{"formula": "BaH4O2Br2", "sg": "C2/c", "case": "(001) surface, 11.4 Å film", "xc": "r2SCAN+D3(BJ)-ATM", "valence band maximum below the vacuum level [eV]": 6.75}
{"formula": "CdHg4SSe4", "sg": "Imm2", "case": "(100) surface, 8.6 Å film", "xc": "DFT-PBEsol", "valence band maximum below the vacuum level [eV]": 5.39}
{"formula": "In2S3(100) surface", "sg": "P21/m", "case": "12.4 Å film", "xc": "TASK", "valence band maximum below the vacuum level [eV]": 7.27}
{"formula": "SnPO3F", "sg": "P21/c", "case": "two-dimensional (2D) nanosheet, 1 layer", "xc": "DFT (LDA)", "valence band maximum below the vacuum level [eV]": 6.96}
{"formula": "Ca4GeS5", "case": "(100)-oriented film, about 9 Å thick (on the ordered crystal's own axes), with Pb for the outermost Ca", "xc": "HSEsol", "valence band maximum below the vacuum level [eV]": 4.78}
{"formula": "Zr2Sn3S5Se5", "sg": "Cm", "case": "two-dimensional (2D) nanosheet, 2 layers", "xc": "DFT-r2SCAN", "valence band maximum below the vacuum level [eV]": 6.32}
{"formula": "RuSe2", "sg": "Pa-3", "case": "(001) surface, 12.0 Å film", "xc": "DFT-r2SCAN", "valence band maximum below the vacuum level [eV]": 5.16}
{"formula": "RhTeBr", "sg": "P21/m", "case": "two-dimensional (2D) nanosheet, 1 layer", "xc": "EV93", "valence band maximum below the vacuum level [eV]": 5.46}
{"formula": "CaBiO2Cl", "sg": "P21/m", "case": "(110) surface, 10.2 Å film", "xc": "DFT-HSE06", "valence band maximum below the vacuum level [eV]": 6.94}
{"formula": "RaWF6(11-20) surface", "sg": "R-3m", "case": "11.4 Å film", "xc": "DFT-r2SCAN", "valence band maximum below the vacuum level [eV]": 3.83}
{"formula": "CsTlCu2Cl4(100) surface", "sg": "I222", "case": "14.7 Å film", "xc": "DFT-PBEsol", "valence band maximum below the vacuum level [eV]": 5.61}
{"formula": "NiWO4(110) surface", "sg": "P2/c", "case": "3.5 Å film", "xc": "DFT-r2SCAN", "remark": "not the ground state; doubtful: this method may have relaxed the cell to another structure than the given one", "valence band maximum below the vacuum level [eV]": 6.77}
{"formula": "Ba4PBiO(100) surface", "sg": "I4mm", "case": "5.1 Å film", "xc": "DFT-HSE06", "valence band maximum below the vacuum level [eV]": 2.13}
{"formula": "InP", "sg": "P42/mnm", "case": "(100) surface, 17.9 Å film", "xc": "OFR2", "valence band maximum below the vacuum level [eV]": 5.23, "experiment": "InP (F-43m): ionisation energy 5.65 eV ((100) face, cleaned and annealed surface, UV photoemission)"}
{"formula": "Ba2AgAuAs2(11-20) surface", "sg": "P-6m2", "case": "4.5 Å film", "xc": "DFT-PBEsol", "valence band maximum below the vacuum level [eV]": 3.31}
{"formula": "CsLiCl2", "sg": "P4/nmm", "case": "(001) surface, 9.4 Å film", "xc": "PBEsol+D3", "valence band maximum below the vacuum level [eV]": 5.95}
{"formula": "ScSbSe2Te", "sg": "Cm", "case": "two-dimensional (2D) nanosheet, 1 layer", "xc": "N12", "remark": "doubtful", "valence band maximum below the vacuum level [eV]": 4.51}
{"formula": "LaYS3(001) surface", "sg": "P21/m", "case": "15.6 Å film", "xc": "DFT-HSE06", "valence band maximum below the vacuum level [eV]": 6.39}
{"formula": "As2O3", "sg": "P21", "case": "two-dimensional (2D) nanosheet, 1 layer", "xc": "HSE06+D3", "valence band maximum below the vacuum level [eV]": 6.83}
{"formula": "SrCaSn(110) surface", "sg": "F-43m", "case": "8.2 Å film", "xc": "DFT-r2SCAN", "valence band maximum below the vacuum level [eV]": 3.33}
{"formula": "CsTiO6I(11-20) surface", "sg": "P312", "case": "7.8 Å film", "xc": "DFT-HSE06", "valence band maximum below the vacuum level [eV]": 8.52}
{"formula": "In4GaPAs4(010) surface", "sg": "Cm", "case": "8.4 Å film", "xc": "HISS", "valence band maximum below the vacuum level [eV]": 5.63}
{"formula": "InGeTe3", "sg": "P-31m", "case": "two-dimensional (2D) nanosheet, 1 layer", "xc": "DFT-r2SCAN", "valence band maximum below the vacuum level [eV]": 5.51}
{"formula": "MgCuAs(11-20) surface", "sg": "P3m1", "case": "8.2 Å film", "xc": "DFT-HSE06", "valence band maximum below the vacuum level [eV]": 4.67}
{"formula": "Bi2S2Se", "sg": "Immm", "case": "(010) surface, 5.5 Å film", "xc": "N12-SX", "valence band maximum below the vacuum level [eV]": 5.63}
{"formula": "BaRhO6I(11-20) surface", "sg": "P312", "case": "10.5 Å film", "xc": "DFT-HSE06", "valence band maximum below the vacuum level [eV]": 6.46}
{"formula": "Fr2RbSb", "sg": "P63/mmc", "case": "(0001) surface, 18.0 Å film", "xc": "r2SCAN+D3(BJ)", "valence band maximum below the vacuum level [eV]": 1.81}
{"formula": "TlSbTeO6(11-20) surface", "sg": "P312", "case": "5.3 Å film", "xc": "DFT-PBEsol", "valence band maximum below the vacuum level [eV]": 6.59}
{"formula": "ZnSbI", "sg": "Cmcm", "case": "two-dimensional (2D) nanosheet, 2 layers", "xc": "rVV10", "valence band maximum below the vacuum level [eV]": 4.96}
{"formula": "BaVS3(110) surface", "sg": "C2221", "case": "17.2 Å film", "xc": "DFT-HSE06", "remark": "doubtful: the result may have an error that comes from the set-up or the analysis", "valence band maximum below the vacuum level [eV]": 4.80}
{"formula": "SrCaMgP2(010) surface", "sg": "Cmc21", "case": "8.2 Å film", "xc": "TASK", "valence band maximum below the vacuum level [eV]": 2.59}
{"formula": "AgCuS", "sg": "Pnma", "case": "(100) surface, 4.0 Å film", "xc": "BLYP+D3", "valence band maximum below the vacuum level [eV]": 3.00}